First-principles data

Crystal, Space group, System, Theory, ε_zz (z normal to the (001) plane) [%]
MgZnTe2, "P-4m2, tetragonal", (001) plane strained biaxially by -3%, DFT-PBEsol, 3.452
Hf2Pd, "I4/mmm, tetragonal", (001) plane strained biaxially by +1%, DFT-PBEsol, -1.294
Ca2ZnN2, "I4/mmm, tetragonal", (001) plane strained biaxially by +0.8%, DFT-PBEsol, -0.287
Ge3Si, "P-4m2, tetragonal", (001) plane strained biaxially by +3%, DFT-r2SCAN, -2.164